| Crystal | System | Theory | Remark | ΔE_seg for the preferred segregation site, vs an interstitial site in bulk TiN (<0 = bound) [eV] |
|---|---|---|---|---|
| interstitial H at the Σ5 (210)[001] symmetric tilt grain boundary in rock-salt TiN | A = 0.80 nm² per solute | RPBE | not checked against measurements | -2.50 |